AlTaTiC (space group #164); r2SCAN; volume: 14 Å³ per atom
Ca2MnIr3 (space group R-3m); r2SCAN; bulk modulus: 137 GPa